When a single Ru adatom on the Co_0.75Zn_0.25 top layer of Co(0001) is calculated with r2SCAN+rVV10 (remark: this method missed its lab check on metal adatoms; the added element's arrangement is assumed), the ΔE_ads from the free atom (negative = exothermic) is -4.901 eV.
When Ir_1 on Ru(0001) is calculated with r2SCAN+rVV10 (remark: this method missed its lab check on metal adatoms), the ΔE_ads from the free atom (negative = exothermic) is -6.135 eV.
We ran r2SCAN+rVV10 on a W self-adatom on W(110) with 25 at.% Sb in the outermost layer (remark: this method missed its lab check on metal adatoms; the adatom is metastable, as it's lower once it enters or rearranges the surface; the adatom is partly embedded, or the surface buckles under it; the added element's arrangement is assumed) and found that its ΔE_ads from the free atom (negative = exothermic) is -5.692 eV.
We ran rev-vdW-DF2 on a single Rh adatom on clean GaAs(110) (remark: the same calculation in r2SCAN+rVV10 missed its lab check on metal adatoms; it lies within the top layers, so is no ordinary adatom) and found that its ΔE_ads from the free atom (negative = exothermic) is -4.826 eV.
We ran r2SCAN+rVV10 on a single Ru adatom on the Cu_0.75Zn_0.25 top layer of Cu(100) (remark: this method missed its lab check on metal adatoms; the added element's arrangement is assumed) and found that its ΔE_ads from the free atom (negative = exothermic) is -3.900 eV.
When a single Ag adatom on Mo(110) is calculated with PBEsol (remark: the same calculation in r2SCAN+rVV10 missed its lab check on metal adatoms), the ΔE_ads from the free atom (negative = exothermic) is -3.031 eV.
We ran RPBE on a single Cu adatom on the Ta_0.75Pd_0.25 top layer of Ta(110) (remark: the same calculation in r2SCAN+rVV10 missed its lab check on metal adatoms; the added element's arrangement is assumed) and found that its ΔE_ads from the free atom (negative = exothermic) is -3.018 eV.
When Cu_1 on Pd(110) is calculated with PBEsol (remark: the same calculation in r2SCAN+rVV10 missed its lab check on metal adatoms), the ΔE_ads from the free atom (negative = exothermic) is -4.041 eV.
We ran rev-vdW-DF2 on a Nb monomer on the bare TiN(111) surface with Ti termination (remark: the same calculation in r2SCAN+rVV10 missed its lab check on metal adatoms; the program warned about an electronic state) and found that its ΔE_ads from the free atom (negative = exothermic) is -5.751 eV.
When Sn_1 on monolayer MoS2 is calculated with HSE06+D3(BJ)//r2SCAN+rVV10 (remark: the same calculation in r2SCAN+rVV10 missed its lab check on metal adatoms; functionals disagree on its spin), the ΔE_ads from the free atom (negative = exothermic) is -1.359 eV.
When a single W adatom on bare MgO(100) is calculated with rev-vdW-DF2 (remark: the same calculation in r2SCAN+rVV10 missed its lab check on metal adatoms), the ΔE_ads from the free atom (negative = exothermic) is -1.672 eV.
When a single Sb adatom on Ag(111) is calculated with PBEsol (remark: not checked against measurements), the ΔE_ads from the free atom (negative = exothermic) is -2.991 eV.